DFT results

amorphous SiO2 surface carrying 4.1 × 10¹⁴ OH/cm², band of the Si-O stretch of O bonded to Hf and Si (mixed with the symmetric Hf-O stretch of O bonded to Hf and Si; motion of the slab's own bonds; the higher in wavenumber of 2 such; one mode per cell) at the reacting site after the step (O)2HfCl2* + H2O → (O)2HfCl(OH)* + HCl (earlier: HfCl4 binds at O-H and loses Cl as HCl, then the grafted group loses Cl as HCl to another O-H), 1.5 nm² per periodic cell by HSE06-D3(BJ) (remark: not checked against measurements; one small patch, and a learned potential made the glass; the product may have lower forms) -> integrated IR absorption intensity per cell, polarised along the surface normal 330 km/mol
amorphous InGaZnO4 surface carrying 6.9 × 10¹⁴ OH/cm², band of the Ga-O stretch of O bonded to Ga, In and Sn (mixed with the Sn-O stretch of O bonded to Ga, In and Sn; one mode per cell) at the reacting site before the step O-SnMe3* + H2O → O-SnMe2(OH)* + CH4 (earlier: SnMe4 binds at O-H and loses Me as CH4), 1.2 nm² per periodic cell by rev-vdW-DF2 (remark: not checked against measurements; one small patch, and a learned potential made the glass) -> integrated IR absorption intensity per cell, polarised along the surface normal 80 km/mol
β-phase Si3N4 (0001) surface with areal densities of 6.0 NH2/nm² and 6.0 NH/nm², band of the antisymmetric N-H stretch of NH2 bonded to Hf and Si (one mode per cell) at the reacting site after the step N-Hf(NH2)(NMe2)2* + NH3 → N-Hf(NH2)2(NMe2)* + HNMe2 (earlier: Hf(NMe2)4 binds at N-H and loses NMe2 as HNMe2, then NH3 replaces the grafted group's NMe2 with NH2, releasing HNMe2), 1.5 nm² per periodic cell by PBEsol (remark: not checked against measurements; another conformer than in r2SCAN+rVV10; the product may have lower forms) -> integrated IR absorption intensity per cell, polarised along the surface normal 0.5 km/mol
H/Ge(100)-(2×1) at 1 ML coverage (one H on each dimerized Ge), band of the symmetric C-H stretch of CH3 bonded to N (mixed with the C-H stretch of CH2 bonded to C and N; the higher in wavenumber of 2 such; one mode per cell) at the reacting site after the step Ge-H* + Hf(NEtMe)4 → Ge-Hf(NEtMe)3* + HNEtMe, 1.3 nm² per periodic cell by rev-vdW-DF2 (remark: not checked against measurements; the product may have lower forms) -> integrated IR absorption intensity per cell, polarised along the surface normal 0.6 km/mol
clean (110) surface of molybdenum, band of the rock of CH3 bonded to In and Mo (the higher in wavenumber of 2 such; one mode per cell) at the reacting site after the step InMe3 → InMe2* + Me*, 1.1 nm² per periodic cell by rev-vdW-DF2 (remark: not checked against measurements; the product may have lower forms) -> integrated IR absorption intensity per cell, polarised along the surface normal 0.0 km/mol
hydroxylated m-HfO2(-111) (2.3 terminal OH and 2.3 μ-OH per nm²), band of the antisymmetric C-H stretch of CH3 bonded to S (2 modes per cell) at the reacting site after the step OH* + MeSO3H → O3SMe* + H2O, 1.3 nm² per periodic cell by PBEsol (remark: not checked against measurements; the product may have lower forms) -> integrated IR absorption intensity per cell, polarised along the surface normal 0.3 km/mol
H-passivated Si(001)-2×1, band of the wag of BH2 bonded to two Ge (one mode per cell) at the reacting site after the step BH3(g) + H* → BH2* + H2(g) (at a surface Ge atom next to Ge), 2.4 nm² per periodic cell by r²SCAN+rVV10 (remark: not checked against measurements; the product may have lower forms) -> integrated IR absorption intensity per cell, polarised along the surface normal 2.8 km/mol
hydroxylated α-Al2O3(0001) slab bearing 15.3 bridging OH per square nanometer of surface, band of the rock of CH3 bonded to Si (the 2nd highest in wavenumber of 3 such; 2 modes per cell) at the reacting site before the step O-SiMe3* + ZnEt2 → O-ZnEt* + SiMe3Et (earlier: SiMe3(NMe2) binds at O-H and loses NMe2 as HNMe2), 1.4 nm² per periodic cell by r²SCAN+rVV10 (remark: not checked against measurements) -> integrated IR absorption intensity per cell, polarised along the surface normal 1.0 km/mol